Simulation summary

Formula; Symmetry; Functional; Remark; Electron effective mass [electron masses]
Pd2Cl5F3; Cm; r2SCAN; -; 0.69
Na4H2O2BrCl; Pm, No. 6; r²SCAN+D3(BJ); -; 0.40
ZrSn2O6; P-31m, No. 162; r2SCAN; -; 0.40
ordered MgP0.5As1.5; Cmc21, No. 36; PBEsol; -; 0.42
ZnGa4As4S; R3m, No. 160; LDA; -; 0.04
MgZn6O7; R3m, No. 160; r2SCAN; -; 0.22
CsRbTeSe; P3m1, No. 156; MGGAC; -; 0.38
InAl4Sb3As2; I-4m2, No. 119; MS1; -; 0.14
BiSbO4; Cm, No. 8; r²SCAN-L; -; 1.18
Sc2C3N6; C2/m, No. 12; r2SCAN; -; 0.85
Rb2TaSCl5; I4mm, No. 107; N12; doubtful; 1.94
Au2CdSiSeTe3; Cm, No. 8; BEEF-vdW; doubtful: the gap is so narrow that the bands may be inverted; 0.08
ordered AlP0.5As0.5; C2/m, No. 12; LDA; doubtful; 0.18
ordered In0.875Al0.125P; F-43m, No. 216; TASK; -; 0.14
LiAlS2O8; C2/m, No. 12; r²SCAN+D3(BJ); -; 0.58
Pb4Sn2S3Se3; C2/m, No. 12; r2SCAN; doubtful: the gap is so narrow that the bands may be inverted; 0.12
Cs2SnCd2Te4; C2/m, No. 12; r2SCAN; -; 0.34
Na2LiAlI4; I4/mmm; r2SCAN; -; 0.22
K2Mg3GeP4; C222, No. 21; EV93; -; 0.48
BiSb3S4F4; Pm, No. 6; LDA; -; 0.46
InSc2Al2N5; Imm2, No. 44; PBEsol; -; 0.74
CsScCdCl6; P312, No. 149; GAM; -; 2.38
BaBi2S2O4; C2, No. 5; r²SCAN+D3(BJ); -; 0.35
MgLu2SiO6; I4/m; MS-PBEl; -; 0.74